Computed values

Na6O(SO4)2 [Fm-3m], at T = 300 K | DFT-r2SCAN | lattice thermal conductivity: 3.0 W/(m K) | isotopically pure lattice thermal conductivity: 3.0 W/(m K) | lattice thermal conductivity in 100 nm grains: 2.6 W/(m K) | lattice thermal diffusivity: 1.3 mm²/s | isochoric heat capacity: 2.32 MJ/(m³ K) | heat capacity weighted anharmonic linewidth percent of frequency: 3.1